Computed values

CsAgO [I4/mmm] was studied in HSE06 hybrid DFT, where its theoretical band-gap energy equals 2.74 eV.
monoclinic mercury gallium telluride (HgGa$_{2}$Te$_{4}$) [C2/m] was studied in r2SCAN+rVV10, where its net magnetization equals 0.00 μ_B/atom.
Within r2SCAN+rVV10, LiNiF3 [P1] is found to have a net magnetization of 0.20 μ_B/atom.
tetragonal ordered CsI$_{0.8}$Br$_{0.2}$ [P4/mmm] was studied in r2SCAN+rVV10, where its density equals 4.62 g cm⁻³, its energy relative to competing phases equals 5 meV/atom and its E$_{coh}$ equals 2.97 eV atom⁻¹.
As measured, CrO2 (P42/mnm) has a saturation moment per atom of 0.69 μB (0 K). monoclinic chromium dioxide (CrO$_{2}$) [C2/m] was studied in r2SCAN+U, where its net magnetization equals 0.67 μ_B/atom.
K2LiGaN2 [Ibam] was studied in r2SCAN meta-GGA, where its E$_{f}$ equals -0.26 eV atom⁻¹.
Within r2SCAN meta-GGA, cubic Co$_{2}$HfAl [Fm$\bar{3}$m] is found to have a density of 9.80 g cm⁻³, an energy relative to competing phases of -79 meV/atom, an E$_{coh}$ of 5.41 eV atom⁻¹ and an electronic DOS g(E$_{F}$) of 0.23 per eV per atom.
orthorhombic NiFeBO$_{4}$ [Pnma] was studied in r2SCAN meta-GGA, where its net magnetization equals 0.00 μ_B/atom.
Within r2SCAN+U, monoclinic Ac$_{2}$NiPdO$_{6}$ [C2/m] is found to have a maximum atomic magnetic moment μ$_{max}$ of 1.61 μ_B, a saturation magnetisation μ_0M_s of 0.00 T and an E(lowest non-FM order) − E(FM) of -41 meV per magnetic atom.
strontium cobalt tungstate [I4/m, #87] was studied in r2SCAN meta-GGA, where its E$_{f}$ equals -2.62 eV atom⁻¹.
Within DFT (PBE), NaBaVS4 [I-4] is found to have a density of 2.93 g cm⁻³, an energy relative to competing phases of 61 meV/atom and an E$_{coh}$ of 4.22 eV atom⁻¹.
Within DFT (PBE), orthorhombic Eu$_{2}$MgAg [Amm2] is found to have a shear modulus G of 9 GPa and a Young's modulus E of 25 GPa.
As measured, ZnS (phase not stated) has a density of 4.1 g/cm³ (Ag-activated, small amount). As measured, ZnS (zincblende, F-43m) has a cohesive energy of 3.11 eV per atom. 4H-zinc sulfide was studied in r2SCAN meta-GGA, where its density equals 4.13 g cm⁻³, its energy relative to competing phases equals -598 meV/atom and its E$_{coh}$ equals 3.19 eV atom⁻¹.
Tl2PoSe4 [C2/m] was studied in r2SCAN+rVV10, where its average volume per atom equals 29.8 Å³/atom.
monoclinic Ti(PO$_{4}$)F [C2/c] was studied in r2SCAN+rVV10, where its theoretical band-gap energy equals 3.09 eV.
Within r2SCAN meta-GGA, tetragonal Sr$_{2}$IrH$_{5}$ [P4/nmm] is found to have a net magnetization of 0.00 μ_B/atom.
orthorhombic Nb$_{3}$Ni$_{2}$Si$_{3}$ [Cmcm] (no spin) was studied in DFT (PBE), where its density equals 7.06 g cm⁻³, its E$_{coh}$ equals 6.24 eV atom⁻¹ and its electronic DOS g(E$_{F}$) equals 0.51 per eV per atom.
Within r2SCAN+U, rhombohedral Co$_{3}$Fe$_{2}$TiO$_{8}$ [R$\bar{3}$m] is found to have a density of 5.18 g cm⁻³ and an energy relative to competing phases of 14 meV/atom.
Within r2SCAN meta-GGA, tetragonal Cs$_{2}$BiInBr$_{6}$ [I4/m] is found to have a net magnetization of 0.00 μ_B/atom.
hexagonal MoH$_{2}$S$_{2}$ [P$\bar{6}$m2] was studied in r2SCAN+rVV10, where its density equals 3.48 g cm⁻³, its energy relative to competing phases equals 16 meV/atom and its E$_{coh}$ equals 3.95 eV atom⁻¹.
tetragonal Ce$_{3}$ZrO$_{8}$ [P4/mmm] was studied in r2SCAN meta-GGA, where its E$_{f}$ equals -3.68 eV atom⁻¹.
Within r2SCAN+rVV10, monoclinic ReTcCl$_{8}$ [Pc] is found to have an E$_{f}$ of -0.96 eV atom⁻¹.
orthorhombic Pt$_{2}$B [Pnnm] was studied in r2SCAN meta-GGA, where its bulk modulus K equals 241 GPa.
monoclinic InI$_{2}$Br [C2/m] was studied in r2SCAN+rVV10, where its net magnetization equals 0.00 μ_B/atom.